Computed values

pristine Ta(110), ordered monolayer of the amine C18H39N (R-NH2 → RNH2*, R = octadecyl), 2-molecule cell, 3.72 molecules/nm² by rev-vdW-DF2 (remark: this kind of calculation missed its lab check; such tilts were far too large) => mean chain tilt from the substrate normal 50 °
clean RuAl(110) surface, ordered monolayer of the phosphonic acid C11H25O4P (R-PO(OH)2 → RPO3H* + ½ H2, R = 11-hydroxyundecyl), 2-molecule cell, 3.19 molecules/nm² by rev-vdW-DF2 (remark: this kind of calculation missed its lab check; r2SCAN+rVV10's magnetism here may be an artefact; such tilts were far too large) => mean chain tilt from the substrate normal 58 °
bare anatase TiO2(101), ordered monolayer of the sulfonic acid C10H5F17O3S (R-SO3H → RSO3* + H*, R = 1H,1H,2H,2H-perfluorodecyl, H* on a surface anion), 3.45 molecules per nm², 2 per cell by rev-vdW-DF2 (remark: this kind of calculation missed its lab check; such tilts were far too large) => mean chain tilt from the substrate normal 28 °
clean NiAl(110) surface, ordered monolayer of the alkyne C20H38 (R-C≡CH → RCC* + ½ H2, R = octadecyl), 2-molecule cell, 3.46 molecules/nm² by rev-vdW-DF2 (remark: this kind of calculation missed its lab check; such tilts were far too large) => mean chain tilt from the substrate normal 53 °
pristine Al(111), ordered monolayer of the phosphonic acid C11H25O4P (R-PO(OH)2 → RPO3H* + ½ H2, R = 11-hydroxyundecyl), 2-molecule cell, 4.15 molecules/nm² by rev-vdW-DF2 (remark: this kind of calculation missed its lab check; such tilts were far too large) => mean chain tilt from the substrate normal 42 °
pristine Rh(111), ordered monolayer of the carboxylic acid C12H25NO2 (R-COOH → RCOO* + ½ H2, R = 11-aminoundecyl), 2-molecule cell, 4.6 molecules/nm² by rev-vdW-DF2 (remark: this kind of calculation missed its lab check; such tilts were far too large) => mean chain tilt from the substrate normal 37.5 °
bare RuO2(110), ordered monolayer of the carboxylic acid C19H38O2 (R-COOH → RCOO* + H*, R = octadecyl, H* on a surface anion), 3.4 molecules per nm², 2 per cell by rev-vdW-DF2 (remark: this kind of calculation missed its lab check; r2SCAN+rVV10's magnetism here may be an artefact; such tilts were far too large; without spin, though the layer may be magnetic) => mean chain tilt from the substrate normal 53.5 °